α-cristobalite SiO2(101) with 4.9 single silanols per nm², gain peak (mostly the scissor of NH2 bonded to Hf) in the infrared difference spectrum (after less before, reacting groups only, field normal to the surface, 20 cm-1 line width) of the step O-HfI3* + NH3 → O-HfI2(NH2)* + HI (earlier: HfI4 binds at O-H and loses I as HI), 1.6 nm² cell by r2SCAN+rVV10 (remark: such values missed their lab check in r2SCAN+rVV10; the product may have lower forms) -> harmonic frequency 1532 cm-1